rhombohedral CaPtAl2 [R3m] by PBEsol → density of states within about 0.2 eV of the Fermi level 0.408 states/eV per atom, mean Fermi velocity 6.918 10⁵ m/s, shear modulus (Hill average) 42.99 GPa, Young's modulus (Hill average) 107.1 GPa, elastic constant C11 178.4 GPa, elastic constant C12 68.23 GPa
trigonal Hf6PtGe2 [P31m], Au_Pt defect, on 1 of 6 sublattice sites by r²SCAN → density of states within about 0.4 eV of the Fermi level 0.768 states/eV per atom
tetragonal Ge2C(110) slab [I41/amd], film thickness 7.4 Å by r2SCAN+rVV10 → work function 5.2 eV
monoclinic Co3Pt4Ni2 [C2/m] by r²SCAN → energy of formation -0.1 eV/atom